| Compound | Symmetry | System | Method | Remark | Result |
|---|---|---|---|---|---|
| nickel monoaluminide | Pm-3m | uniaxial strain ⊥ (100), zero transverse strain | DFT (r2SCAN) | run without spin, though a magnetic state lies lower at the highest stress; past the first instability in r2SCAN | in-plane normal stress (along [010], at the highest stress, positive in tension) 22.1 GPa; in-plane normal stress (perpendicular to [010] in the plane, at the highest stress, positive in tension) 22.1 GPa; shortest Ni-Ni distance (among the unstrained crystal's neighbours, at the highest stress) 2.86 Å; longest Ni-Ni distance (among the unstrained crystal's neighbours, at the highest stress) 4.49 Å; shortest Al-Al distance (among the unstrained crystal's neighbours, at the highest stress) 2.86 Å; longest Al-Al distance (among the unstrained crystal's neighbours, at the highest stress) 4.49 Å |
| aluminium oxide | R-3c | corundum phase, strained along the (10-10) normal, zero transverse strain | DFT (r2SCAN) | - | in-plane normal stress (along [-12-10], at the highest stress, positive in tension) 18.9 GPa; in-plane normal stress (perpendicular to [-12-10] in the plane, at the highest stress, positive in tension) 7.23 GPa; shortest Al-O distance (among the unstrained crystal's neighbours, at the highest stress) 1.85 Å; longest Al-O distance (among the unstrained crystal's neighbours, at the highest stress) 2.30 Å |